Calculated properties

- ZnCd2Au (311) surface in No. 225: r²SCAN surface energy 0.24 J/m²
- Al3Cu2La in No. 191: r²SCAN resistivity at 300 K 16.3 μΩ cm
- HfTi3Ir4GeSb3 in P-4m2: r²SCAN volume 19.2 Å³ per atom
- chalcopyrite AgGaS2 in I-42d: r²SCAN formation energy -0.63 eV per atom [lab value: formation enthalpy -302.8 kJ/mol (298 K, EMF)]
- Cs3NaSrW3O12 in Ia-3, temperature: 300: Boltzmann equation in PET-MAD, on a structure that the potential relaxed and DFT didn't mean width of the phonons, as a share of their frequency, at 300 K by the Boltzmann equation in a learned potential 11.80 %
- ullmannite-type IrSbS: r2SCAN+D4 formation energy -0.61 eV per atom
- Rh5Si3 in No. 55: PBEsol shear modulus 87 GPa, Young's modulus 231 GPa
- ZnP2N4 in No. 82: r²SCAN net magnetic moment 0.00 μB per atom
- AlB2 in I41/amd: r²SCAN density 3.24 g/cm³, energy above competing phases 168 meV/atom, cohesive energy 5.22 eV/atom, states at Fermi level 0.14 per eV per atom [lab value: AlB2 (P6/mmm): density 3.19 g/cm³ (298 K)]
- Be3HgBr8 in No. 9, temperature: 300: Boltzmann equation in PET-MAD, on a structure that the potential relaxed and DFT didn't mean width of the phonons, as a share of their frequency, at 300 K by the Boltzmann equation in a learned potential 10.60 %
- Sn3Zn2Te5 in No. 160, temperature: 600, bands: hse06, carriers: electrons, doping: 19: phonons at Γ and the response to a field (r2SCAN+rVV10) static permittivity, as AMSET was given it 40.4, polar phonon's effective energy 14 meV
- KVTeO6 in Cc: r2SCAN+U shear modulus 75 GPa, Young's modulus 182 GPa
- FeMn2Si in No. 216: r²SCAN shear modulus 100 GPa, Young's modulus 241 GPa
- stannite ZnCu2SiTe4 in No. 121, temperature: 600, bands: hse06, carriers: electrons, doping: 19: r2SCAN's bands fitted to HSE06's (with spin-orbit coupling) band gap of the bands used, in HSE06 with spin-orbit coupling 0.83 eV
- (PH4)Cl·3HF in P1: r2SCAN+rVV10 bulk modulus 14 GPa
- PtPd4Li5 in No. 187: PBEsol phonon-limited resistivity at 300 K along the best direction, with spin-orbit coupling 3.02 μΩ cm, ratio of the highest to the lowest resistivity by direction, with spin-orbit coupling 4.13, phonon-limited resistivity at 77 K by Ziman's formula, with spin-orbit coupling 0.62 μΩ cm, rise of the phonon-limited resistivity with temperature at 300 K, with spin-orbit coupling 0.369 % per K, Drude lifetime of the electrons at 300 K, with spin-orbit coupling 31.7 fs, plasma energy in PBEsol, with spin-orbit coupling 6.17 eV